First-principles data

HSE06 predicts that RhRu₇ (space group #225) has a near-Fermi-level density of states (DOS, window half-width ≈ 0.2 eV) of 0.766 states/eV per atom. HSE12s predicts that MnNbZn₆ (space group #123) has a near-Fermi-level density of states (DOS, window half-width ≈ 0.2 eV) of 0.262 states/eV per atom, an electron spin polarization in an energy window around E_F of 11.24 % and a largest local spin magnetic moment μ_spin of 4.422 μB. PBEsol predicts that Pd₂NiSi₄ (space group #166) has a near-Fermi-level density of states (DOS, window half-width ≈ 0.2 eV) of 0.333 states/eV per atom. SCAN predicts that BaSrAu₃ (space group #38) (external pressure of 2 GPa) has a near-Fermi-level density of states (DOS, window half-width ≈ 0.2 eV) of 0.406 states/eV per atom. vdW-DF2 gives Nb₈Fe (space group #69) a near-Fermi-level density of states (DOS, window half-width ≈ 0.2 eV) of 1.000 states/eV per atom. HISS predicts that Ta₃ZnN (space group #63) (external pressure of 4 GPa) has a near-Fermi-level density of states (DOS, window half-width ≈ 0.2 eV) of 0.242 states/eV per atom. HSE06 gives Ta₂Al₃ (space group #139) a near-Fermi-level density of states (DOS, window half-width ≈ 0.2 eV) of 0.581 states/eV per atom. r2SCAN gives CdMoN₂ (space group #186) (same cell size and shape as ZnMoN₂) a near-Fermi-level density of states (DOS, window half-width ≈ 0.2 eV) of 0.059 states/eV per atom. r2SCAN predicts that YbAg2 (space group Fd-3m) (remark: doubtful: two programs disagree under PBEsol) has a near-Fermi-level density of states (DOS, window half-width ≈ 0.2 eV) of 0.620 states/eV per atom. BLYP gives IrSn₂ (space group #225) (+0.8% isotropic strain within the (001) plane) a near-Fermi-level density of states (DOS, window half-width ≈ 0.2 eV) of 0.491 states/eV per atom, a Fermi-surface average of v_F of 6.753 10⁵ m/s, a strain energy of 1.315 meV per atom and a direction-averaged in-plane stress σ_ip (positive for tension) of 1.108 GPa. PBEsol gives Ba₂PdO₃ (space group #71) (same cell size and shape as Sr₂PdO₃) a near-Fermi-level density of states (DOS, window half-width ≈ 0.2 eV) of 0.135 states/eV per atom. LDA predicts that TiNi₃Au₂ (space group #65) (same cell size and shape as TiPd₃Au₂) has a near-Fermi-level density of states (DOS, window half-width ≈ 0.2 eV) of 0.646 states/eV per atom. TM predicts that Ca₂Pd₃AgSn₄ (space group #115) (remark: doubtful: the k-mesh, or the interpolation on it, may be too coarse) has a near-Fermi-level density of states (DOS, window half-width ≈ 0.2 eV) of 0.448 states/eV per atom. TPSS gives Rh2Pd3 (space group R-3m) (+1.6% uniaxial strain along [1-100]) a near-Fermi-level density of states (DOS, window half-width ≈ 0.2 eV) of 1.733 states/eV per atom. LDA gives Y₂Pt₄ZnGa₃ (space group #115) (uniaxial strain ε = -1.2% along [110]) a near-Fermi-level density of states (DOS, window half-width ≈ 0.2 eV) of 0.431 states/eV per atom. r2SCAN gives Ni₂AuIn (space group #123) (+1.5% isotropic strain within the (100) plane) a near-Fermi-level density of states (DOS, window half-width ≈ 0.2 eV) of 0.318 states/eV per atom, a Fermi-surface average of v_F of 3.771 10⁵ m/s, a strain energy of 3.965 meV per atom and a direction-averaged in-plane stress σ_ip (positive for tension) of 3.045 GPa.